{"compound": "scandium oxide", "space_group": "R-3c, rhombohedral", "method": "HSE06", "calculated band gap [eV]": 6.0, "experiment": "Sc2O3 (Ia-3): band gap 5.9 eV (single crystal)"}
{"compound": "Be2ZnHgTe4", "space_group": "I-4, tetragonal", "method": "HSE06", "electron complexity factor (HSE06)": 1.5, "smallest principal electron effective mass (HSE06) [m0]": 0.30, "HSE06 conduction-band effective mass in the heavy-mass direction [m0]": 1.87, "HSE06 minimum direct CB1–CB2 splitting near the CBM [eV]": 0.58, "assured electron complexity factor (HSE06)": 1.3, "assured DOS mass m_d* for electrons from HSE06 [m0]": 0.51}
{"compound": "Ni3SeS2", "space_group": "Imm2, orthorhombic", "method": "r2SCAN, from the Fermi surface", "average unscreened plasma frequency [eV]": 3.90}
{"compound": "ReNiAgCaO6", "space_group": "P21, monoclinic", "system": "temperature: 300", "method": "r2SCAN+U", "four-phonon contribution to the total scattering rate of heat-carrying phonons at 300 K (BTE, r2SCAN+U) [%]": 6.0, "MFP above which phonons contribute half of κ_L at 300 K from the Boltzmann transport equation with r²SCAN+U [nm]": 42.7}
{"compound": "BiInLi2", "space_group": "Fm-3m, cubic", "method": "r2SCAN+rVV10", "shear modulus [GPa]": 26, "modulus of elasticity [GPa]": 62}
{"compound": "Ca2BO3Cl", "space_group": "P21/c, monoclinic", "method": "r²SCAN", "highest zone-centre vibrational wavenumber excluding the longitudinal-optical (LO) shift [cm-1]": 1347, "IR intensity ratio I_max(770–1250 cm⁻¹)/I_total(full spectrum) [%]": 26, "integrated molar absorption coefficient of the strongest IR line from 770 to 1250 cm⁻¹ [km/mol per formula unit]": 1148, "total IR intensity per unit volume between 770 and 1250 cm⁻¹ [km/mol per Å³]": 11.06, "ν of the strongest IR band within 770–1250 cm⁻¹ [cm-1]": 1200}
{"compound": "InCu", "space_group": "P6/mmm, hexagonal", "method": "r2SCAN+rVV10", "compression modulus [GPa]": 94}
{"compound": "GaNi3B", "space_group": "Pm-3m, cubic", "method": "r²SCAN", "V/N [A^3/atom]": 11}
{"compound": "YLu3O6", "space_group": "Ia-3, cubic", "method": "HSE06", "calculated band gap [eV]": 5.5}
{"compound": "BiAlGaInSb2", "space_group": "P3m1, trigonal", "method": "r²SCAN", "formation energy from the elements [eV atom⁻¹]": -0.2}
{"compound": "2H-tin disulfide", "method": "vdW-DF-cx", "calculated band gap [eV]": 1.2, "experiment": "band gap 2.28 eV (single crystal, p-type, halogen-free vapor transport, 5% excess sulfur)"}
{"compound": "Mg2Ga2C5N10", "space_group": "C2/m, monoclinic", "method": "r2SCANh", "V/N [A^3/atom]": 11}
{"compound": "KNaRuOsO6", "space_group": "R-3", "method": "r2SCAN+rVV10", "position of the strongest IR band [cm-1]": 487, "I_IR of the most intense line [km/mol per formula unit]": 7725, "total integrated infrared absorption intensity per unit volume [km/mol per Å³]": 84.31, "ratio of strongest-line to total infrared intensity (I_max/I_tot) [%]": 69, "highest zone-centre vibrational wavenumber excluding the longitudinal-optical (LO) shift [cm-1]": 651}
{"compound": "Hg2HfDy", "space_group": "Fm-3m, cubic", "method": "r²SCAN", "remark": "4f moments left out", "net spin moment [μB per atom]": 0.3}
{"compound": "ScCuLa2O6", "space_group": "P21/c, monoclinic", "method": "r2SCAN+U with independent particles and r2SCAN+U's gap", "spread in the absorption edge across light polarizations [eV]": 0.03, "ε_∞ (IPA)": 6.64, "optical absorption coefficient α at 589 nm [per μm]": 23.51}
{"compound": "GeRuS", "space_group": "Pmn21, orthorhombic", "method": "HSE06", "minimum direct CB1–CB2 splitting near the CBM (HSE06, up to 5 eV) [eV]": 0.46}
{"compound": "PtTe5", "space_group": "C2/m, monoclinic", "method": "r2SCAN+rVV10, from the optical spectrum", "conduction-electron plasma energy [eV]": 4.66}
{"compound": "SiNOF5", "space_group": "P1, triclinic", "method": "HSE06", "calculated band gap [eV]": 4.8}
{"compound": "MgHfTe2Br2", "space_group": "P-3m1", "method": "r2SCAN+D4", "shear modulus [GPa]": 13, "modulus of elasticity [GPa]": 32}
{"compound": "SnPb2CaSe4", "space_group": "P4/mmm, tetragonal", "method": "r2SCAN+rVV10", "net spin moment [μB per atom]": 0.0}
{"compound": "Mg16La2Li", "space_group": "R3m, rhombohedral", "method": "r²SCAN", "product λ⟨ω²⟩ of EPC constant and mean square phonon frequency [meV²]": 127, "r2SCAN logarithmically averaged phonon energy ħω_log [meV]": 15.0}
{"compound": "Lu3Li3Te2O12", "space_group": "Ia-3d, cubic", "system": "temperature: 300, mass of: Te, mass: 96.0", "method": "Boltzmann equation in PET-MAD, on a structure that the potential relaxed and DFT didn't, with Te's mass set to 96", "average κ_L at 300 K (MLIP, BTE, one element's mass modified) [W/m-K]": 5.58, "largest principal value of the MLIP-BTE lattice thermal conductivity tensor at 300 K after mass substitution on one element [W/m-K]": 5.58, "lowest directional κ_L at 300 K from the phonon Boltzmann transport equation using a machine-learning interatomic potential, with one element's mass modified [W/m-K]": 5.58, "ratio of κ_ph along the most conductive direction to that along the least conductive at 300 K with one element assigned a different mass (Boltzmann transport, ML force field)": 1.00, "mean lattice thermal conductivity κ_l at 300 K from Boltzmann transport using an ML potential, with all elements monoisotopic and one assigned a different mass [W/m-K]": 5.59, "average phonon linewidth-to-frequency ratio at 300 K from the Boltzmann transport equation using a machine-learned potential with the mass of one element altered [%]": 1.92}
{"compound": "La2SrO4 (001) surface", "space_group": "I-42d, tetragonal", "method": "r²SCAN", "specific surface energy [J/m2]": 1.0}
{"compound": "Zr2ScN3", "space_group": "I4/mmm, tetragonal", "method": "r²SCAN", "theoretical density [g/cm3]": 6.31, "energy relative to competing phases [meV/atom]": 5, "cohesive energy E_c [eV atom⁻¹]": 7.01, "DOS at E_F [per eV per atom]": 0.24}